Calculated properties

- PdCoO₂ (011̄2)/ZnGa₂O₄ (110) interface: r2SCAN+rVV10 shortest interfacial contact distance 1.91 Å, potential step due to the interface dipole -0.25 eV
- BaHfN₂ (001)/SrCN₂ (011̄2) heterostructure: r2SCAN+rVV10 with HSE06 band edges valence band offset ΔE_v (positive if lower in SrCN₂) 1.85 eV, conduction band offset ΔE_c (positive if lower in SrCN₂) -0.41 eV